DFT results

| Compound | Symmetry | Case | Functional | Result |
|---|---|---|---|---|
| Al1 Bi3 Ti5 | P63/mcm | - | r2SCAN | B0 106 GPa |
| Mg1 Os1 Ru2 Si4 | P-1 | - | r²SCAN+rVV10 | E_f -0.57 eV per atom |
| Mg12Zn7Al2 | P-3 | (0001) surface | r2SCAN | surface energy 0.53 J/m^2 |
| CsCl-type TiRu | - | (111)-oriented surface | r2SCAN | surface energy 3.10 J/m^2 |